First-principles data

With LDA, we obtain for the Nb-Pt compound NbPt (space group Amm2) a density of states within about 0.2 eV of the Fermi level of 0.987 states/eV per atom.
With r²SCAN, we obtain for the La-Cu-Ga-Al compound LaCuGa$_{2}$Al (space group I$\bar{4}$m2) a density of states within about 0.2 eV of the Fermi level of 0.257 states/eV per atom, a Drude plasma energy (mean over directions) of 4.290 eV, a Drude plasma energy (in the basal plane) of 4.617 eV, a Drude plasma energy (along c) of 3.546 eV, a resistivity times mean free path, ρλ (mean over directions) of 19.99 10⁻¹⁶ Ω m² and a resistivity times mean free path, ρλ (in the basal plane) of 18.52 10⁻¹⁶ Ω m².
Calculations on Zr2CuP (space group Amm2) with HSE yield a density of states within about 0.2 eV of the Fermi level of 0.420 states/eV per atom and a mean Fermi velocity of 5.361 10⁵ m/s.
With GGA-PBEsol, we obtain for the Y-Cu-Ni compound Y$_{2}$CuNi (space group P4/mmm) a density of states within about 0.2 eV of the Fermi level of 0.727 states/eV per atom, a shear modulus (Hill average) of 35.14 GPa, a Young's modulus (Hill average) of 92.64 GPa, an elastic constant C11 of 133.9 GPa, an elastic constant C12 of 60.97 GPa and an elastic constant C13 of 61.16 GPa.
Calculations on the V-Ta compound VTa$_{2}$ (space group I4/mmm) with GGA-PBEsol yield a density of states within about 0.2 eV of the Fermi level of 1.510 states/eV per atom, a mean Fermi velocity of 4.047 10⁵ m/s, a Drude plasma energy (mean over directions) of 7.186 eV, a Drude plasma energy (in the basal plane) of 7.617 eV, a Drude plasma energy (along c) of 6.237 eV and a resistivity times mean free path, ρλ (mean over directions) of 4.801 10⁻¹⁶ Ω m².
Calculations on the Hf-Mo-Pt compound Hf$_{2}$Mo$_{3}$Pt (space group R$\bar{3}$m) with rev-vdW-DF2 yield a density of states within about 0.2 eV of the Fermi level of 0.916 states/eV per atom.
With r²SCAN, we obtain for the tungsten phosphide WP$_{4}$ (space group C2/c) a density of states within about 0.2 eV of the Fermi level of 0.084 states/eV per atom.
With r²SCAN, we obtain for SrPtCuZn (space group R3m) (+2.4% uniaxial strain along [1-100], other dimensions held) a density of states within about 0.2 eV of the Fermi level of 0.366 states/eV per atom, a mean Fermi velocity of 6.606 10⁵ m/s, an energy relative to the unstrained cell of 5.263 meV/atom and a uniaxial stress, positive in tension of 3.160 GPa.
Calculations on the La-Ca-Au compound La$_{3}$CaAu (space group Pm$\bar{3}$m) (on the lattice of Sr3CaAu) with WC+SOC yield a density of states within about 0.2 eV of the Fermi level of 2.654 states/eV per atom.
With HSE, we obtain for the Pt-Rh compound PtRh$_{3}$ (space group P4/mmm) a density of states within about 0.2 eV of the Fermi level of 0.904 states/eV per atom and a mean Fermi velocity of 5.570 10⁵ m/s.
With LDA, we obtain for CaCu2SiP (space group I4mm) a density of states within about 0.2 eV of the Fermi level of 0.208 states/eV per atom.
With r²SCAN, we obtain for CoCuGa$_{2}$Ir$_{2}$Ti$_{2}$ (space group P$\bar{4}$m2) a density of states within about 0.2 eV of the Fermi level of 0.539 states/eV per atom, a spin polarisation near the Fermi level of 34.34 % and a largest spin moment on one atom of 1.496 μB.
Calculations on the barium ruthenium arsenide BaRuAs (space group P4/nmm) (-1% biaxial strain in the (001) plane) with OFR2 yield a density of states within about 0.2 eV of the Fermi level of 0.688 states/eV per atom, an energy relative to the unstrained cell of 2.212 meV/atom and a mean in-plane stress, positive in tension of -1.171 GPa.
With LDA, we obtain for PSc$_{4}$Se$_{3}$ (space group Pm$\bar{3}$m) (+2% biaxial strain in the (111) plane, other dimensions held) a density of states within about 0.2 eV of the Fermi level of 0.486 states/eV per atom, an energy relative to the unstrained cell of 10.94 meV/atom and a mean in-plane stress, positive in tension of 4.416 GPa.
Calculations on HfPd5 (space group Cmmm) with PBEsol+SOC yield a density of states within about 0.2 eV of the Fermi level of 0.453 states/eV per atom.
With HSE, we obtain for the Ag-Sc-Pd compound Ag$_{2}$ScPd$_{2}$ (space group C2/m) a density of states within about 0.2 eV of the Fermi level of 0.348 states/eV per atom.
With vdW-DF-cx, we obtain for the lithium indium bismuth sulfide LiIn$_{2}$BiS$_{2}$ (space group I$\bar{4}$m2) a density of states within about 0.2 eV of the Fermi level of 0.160 states/eV per atom.
Calculations on CsCl-type LiPd (space group Pm$\bar{3}$m) with LDA yield a density of states within about 0.2 eV of the Fermi level of 0.349 states/eV per atom and a mean Fermi velocity of 7.780 10⁵ m/s.
Calculations on Ti3Ru (space group Immm) (on the lattice of Zr3Ru) with r²SCAN+D3(BJ)+SOC yield a density of states within about 0.2 eV of the Fermi level of 1.156 states/eV per atom and a mean Fermi velocity of 1.996 10⁵ m/s.
Calculations on the calcium iron silicide CaFe$_{2}$Si$_{2}$ (space group I4/mmm) (+2% uniaxial strain along [100]) with HSE12 yield a density of states within about 0.2 eV of the Fermi level of 0.297 states/eV per atom, a spin polarisation near the Fermi level of -21.44 % and a largest spin moment on one atom of 3.215 μB.
Calculations on ordered In$_{0.5}$Ga$_{0.5}$As$_{0.5}$Sb$_{0.5}$ (space group P4mm) (+0.75% biaxial strain in the (001) plane) with HISS+SOC yield a density of states within about 0.2 eV of the Fermi level of 0.288 states/eV per atom, a mean Fermi velocity of 9.526 10⁵ m/s, an energy relative to the unstrained cell of 0.945 meV/atom and a mean in-plane stress, positive in tension of 0.797 GPa.
Calculations on L12 Pt$_{3}$Sn (space group Pm$\bar{3}$m) (-1% biaxial strain in the (001) plane) with r²SCAN+SOC yield a density of states within about 0.2 eV of the Fermi level of 0.320 states/eV per atom, a mean Fermi velocity of 2.683 10⁵ m/s, an energy relative to the unstrained cell of 2.523 meV/atom and a mean in-plane stress, positive in tension of -2.555 GPa.
Calculations on the iron platinum silicide FePtSi$_{2}$ (space group P4/mmm) with mBEEF yield a density of states within about 0.2 eV of the Fermi level of 0.260 states/eV per atom, a mean Fermi velocity of 7.983 10⁵ m/s, a spin polarisation near the Fermi level of 16.65 % and a largest spin moment on one atom of 1.581 μB.
Calculations on ScHfRuPt (space group F-43m) (on the lattice of ScHfRuCo) with r²SCAN+rVV10 yield a density of states within about 0.2 eV of the Fermi level of 0.649 states/eV per atom and a mean Fermi velocity of 4.958 10⁵ m/s.